Task: estimate the HISS result for V_W near the a-HfO2/1L-WS2 interface (3.1 Å into monolayer WS2 from interface 2, site bonded to 6 S) (remark: one site in one model; the carrier is trapped on other atoms nearby; not converged with the cell's size; the same calculation in HSE06 missed its lab check).
Answer: (+2/+1) charge transition level above the VBM of monolayer WS2 0.58 eV and (+1/-1) charge transition level above the VBM of monolayer WS2 0.75 eV